First-principles data

Formula	Space group	Theory	Atomic volume [Å³/atom]
Ti2IrNiSi2	P21/m	DFT (r2SCAN)	14